Computed values

## monoclinic CdCu$_{2}$SiSeTe$_{3}$ (Cm), -2% uniaxial strain along [100]
HISS results
remark: without LO-TO splitting
highest zone-center phonon: 406 cm-1

## monoclinic NbTaAs$_{4}$ (Cm), -1.5% uniaxial strain along [001]
r2SCAN results
remark: without LO-TO splitting
highest zone-center phonon: 292 cm-1